DFT results

## orthorhombic dicalcium ruthenate (Ca2RuO4) (space group Pbca), V_{O}× defect, site 8c at 0.19 0.2 0.53, O-rich
r²SCAN results
ΔEf: 4.0 eV

## monoclinic Rb2YScTe4 (space group P2/m), V_{Te} defect, site 2n at 0.28 0.5 0.31
r2SCAN+rVV10 with HSE06 band edges results
remark: further charges may be stable
emission linewidth at 300 K for hole capture by the +1 charge state: 0.30 eV

## cubic perovskite strontium metasilicate, V_{Sr} defect, in the growth that favours it most
r2SCAN with HSE06 band edges results
formation energy with the Fermi level at midgap: 0.26 eV

## rhombohedral InGaO3 (space group R-3), H_{i} defect, in the growth that favours it most
r2SCAN with HSE06 band edges results
formation energy with the Fermi level at midgap: -0.26 eV

## monoclinic Sr2InTaO6 (space group P21/c), Sn_{In} defect
HSE06 results
(+/-) defect level above the top of the valence band: 4.63 eV
(+/-) defect level below the bottom of the conduction band: 1.21 eV

## monoclinic BaSnSiSe4 (space group P21/m), (10-1) face, Sn-terminated, with Se beneath, from the bulk band edges
HSE06 results
valence band maximum below the vacuum level: 5.2 eV

## ZrO0.513S1.487 (space group P-3m1), chemically disordered alloy
r2SCAN+rVV10 results
ΔHf: -2.2 eV per atom

## UH12C8O6 (space group P-1), (001) surface, ending in half a plane of U over O, from the bulk band edges
HSE06 results
CBM depth below vacuum: 1.9 eV

## hexagonal PrVGe3 (space group P63/mmc), (0001) face, terminated by half a plane of V, with PrGe3 beneath
r²SCAN results
Δz of surface V (positive away from the slab center): -0.33 angstrom

## monoclinic arsenic selenide, Sn_{As} defect, site 4e at 0.37 0.2 0.76
r2SCAN+rVV10 with HSE06 band edges results
emission linewidth at 300 K for electron capture by the 0 charge state: 0.34 eV

## cubic magnesium telluride (MgTe) (space group F-43m), (210) face, terminated by half a plane of Mg, with Te beneath, from the bulk band edges
r2SCAN+rVV10 results
CBM depth below vacuum: 3.9 eV

## LuRh2 Laves phase, (311) face, terminated by half a plane of Rh, with Lu beneath
r²SCAN results
azimuthally averaged tensile surface stress: 2.4 N/m

## monoclinic HfTeSe4 (space group P2/m)
r2SCAN+rVV10 results
shortest Hf–Se bond length: 2.68 angstrom
shortest Te–Se bond length: 2.78 angstrom

## rhombohedral lithium tantalate (LiTaO3) (space group R3c), interstitial manganese (Mn_{i}) diffusion, rhombohedral, doubly positive, unpaired electrons: 5
r²SCAN results
3D migration barrier: 2.41 eV

## Al5As3S3 (space group Pmm2), As vacancy, site 1c at 0.5 0 0.26
r2SCAN with HSE06 band edges results
remark: further charges may be stable
emission linewidth at 300 K for electron capture by the +1 charge state: 0.45 eV

## CuGeAsS (space group R3m), As on S's site, in the growth that favours it most
r2SCAN with HSE06 band edges results
defect formation energy at the valence band maximum (q = 0): 0.88 eV
defect formation energy at the valence band maximum (q = -1): 1.01 eV